* CaPdAgGe2 [I-4m2], (101) surface, ending in Ag over Ge: r2SCAN work function 4.64 eV
* CeRu2P2 [I4/mmm], (001) surface, ending in half a plane of Ce over P: r2SCAN outer atoms move out from slab middle (Ce) -0.21 Å
* ordered Mg0.25Cd0.75O [P-43m, #215], substitutional Ni on the Mg site: r2SCAN with HSE06 band edges (remark: further charges may be stable) unpaired electrons (charge +1) 3, unpaired electrons (charge 0) 2
* yttrium molybdenum oxide Y6MoO12 [R-3, #148], (0001) surface, 3 O termination above 3 O and 3 Y, from the bulk band edges: HSE06 electron affinity 3.36 eV
* orthorhombic silicon disulfide [Ibam, #72], neutral missing Si atom, Si-rich: r2SCAN+rVV10 defect formation energy 5.02 eV
* MgZnSeS [P3m1, #156], substitutional vanadium on the Mg site: r2SCAN with HSE06 band edges transition level above valence band (+2/+1) 0.22 eV, transition level below conduction band (+2/+1) 2.64 eV, transition level above valence band (+1/0) 1.91 eV, transition level below conduction band (+1/0) 0.95 eV
* TiTaN2 [P4/mmm], dilute P solute: r2SCAN (remark: it replaces N) heat of solution at saturation 2.92 eV, change of volume 10.7 Å³ per solute atom
* Bi6SeO12 [R-3, #148], neutral missing O atom, 18f (0.04, 0.16, 0.89), under oxygen-rich growth conditions: r2SCAN (remark: Another defect let the crystal relax to a form that is 7 meV per atom lower, so the crystal is unstable at 0 K, and these numbers are for the undistorted form) unrelaxed formation energy 2.55 eV, change of net moment 0.0 μB
* lanthanum zirconate [C2/m, #12], La self-interstitial: HSE06 (remark: further charges may be stable) transition level above valence band (+3/+2) 3.92 eV, transition level below conduction band (+3/+2) 1.72 eV, transition level above valence band (+2/+1) 4.50 eV, transition level below conduction band (+2/+1) 1.14 eV, transition level above valence band (+1/-1) 5.47 eV, transition level below conduction band (+1/-1) 0.17 eV
* tantalum niobium molybdenum boride Ta2NbMoB4 [Amm2, #38], (001) surface, NbMo termination above 2 B: r2SCAN work function 3.79 eV
* yttrium indium nitride Y6In2N [Fm-3m, #225], (111) surface, Y3In termination above N: r2SCAN outer atoms move out from slab middle (Y) 0.04 Å, outer atoms move out from slab middle (In) -0.11 Å
* gallium(III) nitride, Li at an interstitial site adjacent to substitutional Zn on the Ga site: HSE06 net spin moment (charge 0) 0 μB
* ordered Hf0.25Zr0.75O2 [I-42m, #121], substitutional Al on the Hf site: DD-RSH-CAM transition level above valence band (+3/+2) 1.60 eV, transition level below conduction band (+3/+2) 5.22 eV, transition level above valence band (+2/+1) 1.71 eV, transition level below conduction band (+2/+1) 5.11 eV, transition level above valence band (+1/-1) 2.17 eV, transition level below conduction band (+1/-1) 4.65 eV
* KZC [Pna21, #33], (010) surface, K termination above 2 Cl: r2SCAN+rVV10 outer atoms move out from slab middle (K) -0.20 Å
* copper germanium sulfide [Imm2, #44], substitutional F on the S site, 2b position, fractional coordinates 0, 0.5, 0.26, optimal growth conditions for forming the defect: r2SCAN with HSE06 band edges formation energy with Fermi level at valence band top (charge -1) 1.62 eV
* intermetallic Ba8IrPt2Au [Cmmm, #65], (110) surface, half a plane of Ba termination above 2 Ba: r2SCAN work function 2.20 eV